1. near-interface V_Al, SiO2 on the polar faces of Al0.25Ga0.75N, 5.8 Å deep in Al0.25Ga0.75N, measured from interface 1 (metal-polar (0001) face of Al0.25Ga0.75N against SiO2), 4 N neighbours: HSE06 (remark: one site in one model; a metastable level; a broken-symmetry spin state; this method missed its lab check) vertical transition level relative to the valence band maximum of Al0.25Ga0.75N, q = +1 → 0 1.31 eV, Franck-Condon relaxation energy in charge state 0 after the vertical transition from +1 0.40 eV, vertical transition level relative to the valence band maximum of Al0.25Ga0.75N, q = 0 → +1 0.34 eV, Franck-Condon relaxation energy in charge state +1 after the vertical transition from 0 0.56 eV, ΔQ (+1/0) 2.3 amu^½ Å
2. Ge (Fd-3m), Cu on Ge's site at the perfect screw dislocation, Burgers vector 1/2⟨110⟩, line along ⟨110⟩, core structure: glide set, reconstructed with a double period, one defect per 16.1 Å of line: r2SCAN (remark: this method missed its lab check in Si) dislocation binding energy for a Fermi level 0.05 eV above the valence band maximum, positive if attractive 1.00 eV, dislocation binding energy for a Fermi level 0.15 eV above the valence band maximum, positive if attractive 0.99 eV
3. bare Cu(100), ordered monolayer of the thiol C11H22S (R-SH → RS* + ½ H2, R = undec-10-enyl), 3.94 molecules per nm², 1 per cell: BEEF-vdW on rev-vdW-DF2 geometries (remark: this kind of calculation missed its lab check; without the metal adatoms that real thiolates bind; such changes were mostly too negative) coating-induced work function change -1.04 eV
4. amorphous In-Ga oxide (In:Ga = 1:5), O atom (bonded to 3 Ga; 2.68 Å from the defect) at an O vacancy holding one H (charge +1; as H on metal; the missing O was bonded to 1 In and 2 Ga; nearest metals Ga at 1.6 Å, In at 2.3 Å, Ga at 2.7 Å, Ga at 2.9 Å and Ga at 3.2 Å): LAK on r2SCAN geometries (remark: such values missed their lab check; a learned potential made the glass; includes a lasting rearrangement of the glass) nuclear quadrupole coupling constant C_Q of ¹⁷O 3.81 MHz
5. clean GaAs(110), As atom (bonded to 3 H, and to Ga of the surface) of intact adsorbed AsH3, adsorption density 0.74 nm⁻²: r2SCAN ΔSCF on r2SCAN+rVV10 geometries (remark: not checked against measurements) XPS chemical shift of As 3d5/2 vs. As bonded to 3 H in AsH3(g) -0.79 eV, initial-state component of the As 3d5/2 binding energy shift with respect to As coordinated by 3 H atoms in gaseous AsH3 1.66 eV, screening term in ΔEB(As 3d5/2) relative to As bound to 3 H in AsH3(g) -2.45 eV
6. 4H-SiC (P6_3mc), Os on the Si site, 4H polytype, charge -1, spin 1/2, on the hexagonal site of Si, about Cs symmetry, nucleus: C with 3 Si at 1.85 to 1.88 Å and 1 Os at 2.00 Å, 2.0 Å from the atom with the most spin, mean of 2 alike: PBEsol on HSE06 geometries A_iso(¹³C) -5.29 MHz, anisotropic ¹³C HFC A_aniso (A∥ = A_iso + 2A_aniso) 3.03 MHz, net spin within the atom's Voronoi cell 0.041 electrons
7. monoclinic HfO2 (P21/c), Sn on Hf's site next to W on Hf's site, charge -2, spin 1, about C1 symmetry, nucleus: O with 1 W at 1.99 Å, 1 Hf at 2.04 Å and 1 Sn at 2.28 Å, 1.99 Å from the atom with the most spin: r2SCAN on HSE06 geometries (remark: in a test radical the isotropic part was over 25% off the all-electron value) isotropic hyperfine parameter a for ¹⁷O -3.47 MHz, ¹⁷O dipolar hyperfine coupling T (A∥ = a_iso + 2T) -2.43 MHz
8. clean TiN(100) surface, ordered monolayer of the amine C10H6F17N (R-NH2 → RNH2*, R = 1H,1H,2H,2H-perfluorodecyl), molecules packed at 3.2 per nm², 2 to a cell: rev-vdW-DF2 (remark: not checked against measurements) ΔE_rxn per molecule (vs uncoated surface + gas, negative if favourable) -1.60 eV, areal reaction energy ΔE/A (uncoated surface and gas as reference, ΔE < 0 favorable) -5.1 eV/nm², WF of the uncoated surface 3.18 eV
9. In-Ga-Zn oxide (amorphous, 5:1:6 metal atomic ratio), O atom (bonded to 2 In and 1 Zn; to 2 In and 2 Zn without the defect; 2.73 Å from the defect) at an O vacancy holding one H (charge +1; as H on metal; the missing O was bonded to 3 In and 1 Zn; nearest metals Zn at 2.0 Å, In at 2.3 Å, In at 2.4 Å, In at 2.8 Å and In at 2.8 Å): r2SCAN (remark: such values missed their lab check; a learned potential made the glass) nuclear quadrupole coupling constant C_Q of ¹⁷O 4.99 MHz, asymmetry ηQ of the quadrupole coupling tensor 0.32
10. rock-salt TaC, migration of the In_Ta–V_Ta pair, path: the lowest for long-range travel: RPBE (remark: a rival form or path lies close; not checked against measurements) activation volume for migration (positive when the barrier increases with pressure) 8.0 Å3, rate of change of the diffusion barrier with equibiaxial tensile strain in the (001) plane, lowest value over orientations -393 meV/%, biaxial strain sensitivity of the activation energy for migration, (001) plane, tension positive, signed maximum over orientations -188 meV/%, smallest signed change in migration barrier per unit tensile strain over all orientations, uniaxial stress along [100] -167 meV/%, highest change in migration barrier per unit tensile strain over all orientations, uniaxial stress along [100] 7 meV/%
11. the gas-phase protolysis ReF6 + HN(CH3)2 → Re(N(CH3)2)F5 + HF: transition-state theory with Eckart tunneling on ωB97M-V//ωB97X-D3(BJ) (remark: this method missed its lab check on rates; strong spin-orbit coupling is left out) log10 of the ratio of reaction rate to collision rate at 100 °C in the high-pressure limit -10.5, log10 of the ratio of reaction rate to collision rate at 200 °C in the high-pressure limit -9.5, log10 of the ratio of reaction rate to collision rate at 300 °C in the high-pressure limit -8.8, log10 of the ratio of reaction rate to collision rate at 400 °C in the high-pressure limit -8.4
12. gaseous Ti(NEt2)4, name: tetrakis(diethylamido)titanium: G0W0@ωB97X-D3(BJ)//ωB97X-D3(BJ) (remark: not checked against measurements) negative of the energy of occupied level 19 relative to vacuum, counted from the highest, degenerate levels grouped 18.3 eV, negative of the energy of occupied level 20 relative to vacuum, counted from the highest, degenerate levels grouped 18.5 eV, negative of the energy of occupied level 21 relative to vacuum, counted from the highest, degenerate levels grouped 20.0 eV, negative of the energy of occupied level 22 relative to vacuum, counted from the highest, degenerate levels grouped 20.5 eV, negative of the energy of occupied level 23 relative to vacuum, counted from the highest, degenerate levels grouped 22.5 eV, negative of the energy of occupied level 24 relative to vacuum, counted from the highest, degenerate levels grouped 23.9 eV
13. a CuInP2S6-type monolayer of CuSbP2S6, relaxed from a polar start, dipole pointing up: r2SCAN+rVV10 (remark: not checked against measurements; another form is lower than the polar one) thickness between the outermost atomic planes 3.44 Å, out-of-plane 2D polarization (positive upward) 2.1 pC/m, change in electrostatic potential from the vacuum below to the vacuum above 0.237 V
14. an O vacancy near the interface of Si4O5N2 on Si(001), 1.3 Å into the Si from interface 2, total charge 0, reaction: Si-Si + H2 → Si-H + H-Si: HISS (remark: one path at one site in one model; not checked against measurements) forward activation energy 1.15 eV, activation energy for the reverse reaction, Ea,r 1.71 eV, reaction energy ΔEr (EFS − EIS) -0.56 eV
15. hydroxylated α-cristobalite SiO2(101) (single silanols, 4.9 OH/nm²), band of the O-H stretch of OH bonded to Hf and Si (one mode per cell) at the reacting site before the step O-HfCl(OH)2* + H2O → O-Hf(OH)3* + HCl (earlier: HfCl4 binds at O-H and loses Cl as HCl, then H2O replaces the grafted group's Cl with OH, releasing HCl (twice)), A_cell = 1.6 nm²: PBEsol (remark: not checked against measurements) IR intensity per cell with the field normal to the surface 19 km/mol
16. silicon oxidation by aqueous Br2 in the cluster approximation (Si-Si bond of Si(SiH3)(OH)2-SiH3), oxidation by a one-step mechanism, 1 mol dm⁻³ etchant, 3 explicit water molecules added: ωB97M-V/C-PCM//B3LYP-D4 (remark: this method missed its lab check) ΔG‡ at 25 °C (maximum rise in G from the reactants or any prior minimum) 69.9 kJ mol⁻¹, log10 of the Eyring rate constant per bond (s⁻¹) at 25 °C and 1 M etchant 0.5